Calculated properties

| Crystal | Symmetry | Case | Method | Remark | Overall energy of reaction per atom etched [eV] |
|---|---|---|---|---|---|
| fluorinated ($\bar{1}$11)-oriented slab of monoclinic HfO$_{2}$ with 18.3 × 10¹⁴ fluorine atoms per cm² | - | reaction Hf* + 4 F* + 2 Zn(C2H5)2(g) → Hf vacancy + HfF2(C2H5)2(g) + 2 ZnF(C2H5)(g) at a top Hf atom (originally bonded to 6 F; already out on the surface, 6.3 Å from its lattice site), in a rebuilt form of the surface, 1.31 nm² cell | HSE06-D3(BJ)//r²SCAN+rVV10 | r2SCAN+rVV10 missed its lab check on which materials etch; the surface has many rebuilt forms, and lower ones may exist; the surface is metastable, as it has a lower form | 4.65 |
| five-coordinate site of ScF$_{3}$(100) | - | reaction Sc* + 3 F* + 2 Htfac(g) → Sc vacancy + ScF(tfac)2(g) + 2 HF(g) (tfac = trifluoroacetylacetonate) at a top Sc atom (originally bonded to 5 F), 1.62 nm² cell | r²SCAN+rVV10 | this method missed its lab check on which materials etch; includes a rearrangement of the surface; the vacancy's form may be peculiar to r2SCAN+rVV10 | 4.21 |
| ($\bar{1}$11)-oriented HfF$_{4}$ surface | - | reaction Hf* + 4 F* + 4 CH3OH(g) → Hf vacancy + Hf(OCH3)4(g) + 4 HF(g) at a top Hf atom (originally bonded to 6 F), 1.78 nm² cell | r²SCAN+rVV10 | this method missed its lab check on which materials etch | 4.84 |
| GaF$_{3}$(s) | R-3c | etch reaction GaF3(s) + 2 CO(g) → GaF3(CO)2(g) | ωB97M-V//r²SCAN+rVV10 | only r2SCAN+rVV10 has a lab check's verdict | 1.92 |
| β-ZrF$_{4}$(100) with one ZrF$_{4}$ adunit | - | reaction Zr* + 4 F* + SiI4(g) → ZrF3I(g) + SiFI3(g) at the added Zr atom (originally bonded to 6 F), 1.54 nm² cell | rev-vdW-DF2//r²SCAN+rVV10 | r2SCAN+rVV10 missed its lab check on which materials etch | 1.20 |
| rutile SnO$_{2}$(110) fluorinated to a coverage of 9.3 F atoms/nm² | - | reaction Sn* + 4 F* + 2 H(Me2amd)(g) → Sn vacancy + SnF2(Me2amd)2(g) + 2 HF(g) (Me2amd = N,N'-dimethylacetamidinate) at a top Sn atom (originally bonded to 5 O and 1 F), 1.29 nm² cell | rev-vdW-DF2//r²SCAN+rVV10 | r2SCAN+rVV10 missed its lab check on which materials etch; sensitive to the slab's thickness | 3.99 |
| FeF3(01-12) at its fivefold site | - | reaction Fe* + 3 F* + 2 Al(CH3)3(g) → Fe vacancy + FeF(CH3)2(g) + 2 AlF(CH3)2(g) at a top Fe atom (originally bonded to 5 F), 1.33 nm² cell | RPBE//r²SCAN+rVV10 | r2SCAN+rVV10 missed its lab check on which materials etch | 0.68 |
| LaCl$_{3}$(s) | P63/m | etch reaction LaCl3(s) + 2 Hacnac(g) → LaCl(acnac)2(g) + 2 HCl(g) (acnac = 4-iminopent-2-en-2-olate) | rev-vdW-DF2//r²SCAN+rVV10 | only r2SCAN+rVV10 has a lab check's verdict | 3.10 |
| α-AlF3(01-12) at its sixfold site | - | reaction Al* + 3 F* + Al(CH3)3(g) → Al vacancy + AlF2(CH3)(g) + AlF(CH3)2(g) at a top Al atom (originally bonded to 6 F), 1.92 nm² cell | rev-vdW-DF2//r²SCAN+rVV10 | r2SCAN+rVV10 missed its lab check on which materials etch | 4.38 |
| (111)-oriented BaF$_{2}$ surface | - | reaction Ba* + 2 F* + C2H6(g) → Ba vacancy + BaF(C2H5)(g) + HF(g) at a top Ba atom (originally bonded to 7 F), 1.48 nm² cell | RPBE//r²SCAN+rVV10 | r2SCAN+rVV10 missed its lab check on which materials etch | 7.20 |
| CuCl(s) | F-43m | etch reaction CuCl(s) + H(Me2amd)(g) → Cu(Me2amd)(g) + HCl(g) (Me2amd = N,N'-dimethylacetamidinate) | RPBE//r²SCAN+rVV10 | only r2SCAN+rVV10 has a lab check's verdict | 2.38 |
| YF3(010) with one added YF3 unit | - | reaction Y* + 3 F* + 3 CH4(g) → Y(CH3)3(g) + 3 HF(g) at the added Y atom (originally bonded to 6 F), 1.66 nm² cell | rev-vdW-DF2//r²SCAN+rVV10 | r2SCAN+rVV10 missed its lab check on which materials etch | 11.12 |
| (111)-oriented CdF$_{2}$ surface | - | reaction Cd* + 2 F* + HBr(g) → Cd vacancy + CdFBr(g) + HF(g) at a top Cd atom (originally bonded to 7 F), 1.50 nm² cell | rev-vdW-DF2//r²SCAN+rVV10 | r2SCAN+rVV10 missed its lab check on which materials etch | 2.75 |